We ran DFT-LDA on a (11-20) film of WN (about 7 Å thick, with Mo for the outermost W) and found that its work function is 4.58 eV.
When zirconium diphosphide (010) (Pnma, #62) (7.0 Å film) is calculated with GGA-PBEsol, the surface energy is 1.65 J/m2.
When Cu3Au-type PdAu3 is calculated with PET-OMAD-S (machine-learned potential), the elastic Debye temperature is 182.7 K.
When SnPb2Se2Te (Immm, #71) is calculated with GGA-PBEsol, the energy of formation is -0.44 eV/atom.
We ran GGA-PBE on HfRh3 (Pm-3m) and found that its density of states within about 0.4 eV of the Fermi level is 0.909 states/eV per atom.
We ran HSE06@PBE on monoclinic zirconia (010) (5.2 Å film) and found that its electron affinity is 1.37 eV. In experiments on ZrO2 (phase not stated), the electron affinity is 2.07 eV.
When a nanosheet of In3Al2GaS3Se3 is calculated with PET-MAD-S 1.6 (machine-learned potential) (remark: doubtful: the cell and its end members may not have kept one structure), the energy of mixing from InGaSSe and InAlSSe as such sheets is -3.209 meV/atom.
When ordered Hf0.5Zr0.5MoC2 (010) (C2/m, #12) (4.7 Å film) is calculated with GGA-PBEsol, the density of states within about 0.2 eV of the Fermi level is 0.393 states/eV per atom.
When a sheet of In2SeS (R3m) (2 layers) is calculated with rVV10, the hole mass (harmonic mean over directions) is 2.635 m_e.
We ran HSE06 hybrid DFT on CuAu-ordered Al0.5Ga0.5As and found that its calculated band gap is 1.86 eV.
When a sheet of MgSnBr6 is calculated with GGA-PBE, the electron affinity is 5.24 eV.
When SiGe (C2/m) is calculated with HSE06@PBE, the calculated widest gap near the Fermi level is 1.052 eV and the calculated gap between filled and empty levels is 1.052 eV. Experimentally, Si0.5Ge0.5 (alloy, amorphous) has an optical gap of 1.43 eV (film, hydrogenated a-Si,Ge:H, about 50 at.% Ge, magnetron sputtered, Tauc plot).